Formula, Symmetry, Functional, Remark, Formation energy [eV/atom]
BaSBr, "Immm, No. 71", WC, doubtful: it includes the strain energy of another functional's geometry, -1.90
Ba2SrCaAg, "P4/mmm, No. 123", r2SCAN, -, -0.07
BeCd3Te4, "I-42m, No. 121", r2SCAN, -, -0.52
Ag2CuSn, "P4/mmm, No. 123", r²SCAN+SOC, -, 0.11
BiAsSeTe2, "R-3m, No. 166", r2SCAN, doubtful: it includes the strain energy of another functional's geometry, -0.16
Ca2AgIn, P4/mmm, optB88-vdW, -, -0.44
In2SeBr4, "I4/mmm, No. 139", HSE06, -, -0.48
Ga4Al2P3As3, "P-4m2, No. 115", PBEsol+D3(BJ), doubtful: it includes the strain energy of another functional's geometry, -0.35
LiVN2, I-42d, PBEsol, -, -0.89
In4GaAs4Sb, R3m, r2SCAN, -, -0.33
CuTiP2, "P4/nmm, No. 129", HSE06, doubtful: it includes the strain energy of another functional's geometry, -0.67
beta-magnesium silver antimonide, -, r²SCAN+rVV10, doubtful: it includes the strain energy of another functional's geometry, -0.23
Ba2Ca2SiGeTe8, Pm, r²SCAN+rVV10, doubtful: it includes the strain energy of another functional's geometry, -1.14
NaBiTe2, "R-3m, No. 166", rev-vdW-DF2, -, -0.56
Ta3NbV4Al4, Pmm2, SevenNet-0 (machine-learned potential), doubtful: it relaxed to a cell whose proportions differ from the given one's by over 8%, -0.24
HfSe2Cl2, "P-1, No. 2", rVV10, -, -1.36
La4CuIn3, Pmm2, r2SCAN, -, -0.47
Ac4N2S3, "C2/m, No. 12", r2SCAN, -, -2.11
TaVWSi6, "Fmm2, No. 42", r2SCAN, -, -0.35
Ta4SnC2P, P-6m2, HSE06, -, -0.68
Ca3Pt2Au, "P4/mmm, No. 123", HSE06, -, -0.86
HfTa3Pd2Sb6, "Fmm2, No. 42", PBEsol, -, -0.25
MgP2, "Pna21, No. 33", LDA, doubtful: it includes the strain energy of another functional's geometry, -0.36
La2RuPd, "Fm-3m, No. 225", PBEsol, -, -0.37